Sr$_5$V$_3$O$_{12}$(O$_2$) (#176); DFT (r2SCAN); magnetization M 0.05 μ_B/atom
Rb$_2$KMg$_2$F$_7$ (#139); hybrid DFT (HSE06); computed smallest direct gap 9.02 eV; computed electronic band gap E$_g$ with SOC included 8.83 eV
NbPdGa$_2$ (#123); DFT (r2SCAN); Fermi-level DOS projected onto Nb 4d orbitals (per eV per Nb atom) 0.90; Fermi-level DOS projected onto Pd 4d orbitals (per eV per Pd atom) 0.21; Fermi-level DOS projected onto Ga 4s orbitals (per eV per Ga atom) 0.043; Fermi-level DOS projected onto Ga 4p orbitals (per eV per Ga atom) 0.20
La$_2$YPd$_2$AgIn$_3$ (#38); DFT (r2SCAN); CIE L* 79; CIELAB a* -3; CIELAB yellow-blue coordinate b* 6; C* value in CIELAB color space 6